First-principles data

Q: What does DFT (r2SCAN) give for a neutral Se monovacancy in Bi2Se3O10 [C2/c, #15] (8f site at (0.13, 0.43, 0.47), Se-rich conditions)?
A: The unrelaxed formation energy is 8.66 eV and the change of net moment is 2 μB.

Q: What does DFT (r2SCAN) give for PtPd4Fe4 [I4/mmm, #139]?
A: The field gradient Vzz (Pt) is -6.00 ×10²¹ V/m² and the field gradient's asymmetry (Pt) is 0.00.

Q: What does DFT (r2SCAN) give for recoil-free γ-ray resonance absorption by gold-197 in Au2YGe [Cmcm, #63]?
A: The quadrupole splitting (Au) is 1.26 mm/s, the field gradient Vzz (Au) is 10.5 ×10²¹ V/m² and the field gradient's asymmetry (Au) is 0.92.

Task: estimate the DFT (r2SCAN) result for PtLaCa [Amm2, #38].
Answer: field gradient Vzz (Pt) -33.7 ×10²¹ V/m² and field gradient's asymmetry (Pt) 0.32

Q: What does r²SCAN shifted to the HSE06 gap give for Pd2HgLiF8 [C2/m, #12]?
A: The refractive index at long wavelengths is 2.88.

Task: estimate the r²SCAN with HSE06 band edges result for interstitial Zn in wurtzite zinc(II) oxide (under the most favorable growth conditions for the defect) (remark: further charges may be stable).
Answer: formation energy with Fermi level at valence band top (charge +1) 0.50 eV

Task: estimate the r²SCAN with HSE06 band edges result for Gd at the Ag position in Al2CuAgSe4 [I-42m, #121] (under the most favorable growth conditions for the defect).
Answer: formation energy with Fermi level at valence band top (charge +2) 0.65 eV

Q: What does DFT (r2SCAN) give for AuTi2N MAX phase?
A: The field gradient Vzz (Au) is -37.0 ×10²¹ V/m² and the field gradient's asymmetry (Au) is 0.00.

Task: estimate the DFT (r2SCAN) result for a neutral Mn monovacancy in PdMnZr2 [P4/mmm, #123] (in the manganese-rich limit).
Answer: formation energy 1.65 eV

Q: What does DFT (r2SCAN) give for recoil-free γ-ray resonance absorption by iridium-193 in Ir2RuYB [P4/mmm, #123]?
A: The quadrupole splitting (Ir) is -2.52 mm/s, the field gradient Vzz (Ir) is -15.1 ×10²¹ V/m² and the field gradient's asymmetry (Ir) is 0.73.

Q: What does DFT (r2SCAN) give for K2HgCdF6 [P21/c]?
A: The quadrupole coupling size (Hg) is 24.5 MHz and the highest NQR line (Hg) is 13.0 MHz.

Task: estimate the r²SCAN+rVV10 with HSE06 band edges result for Sc(0001) deposited on SiO2(111) (α-cristobalite structure).
Answer: electron barrier 2.01 eV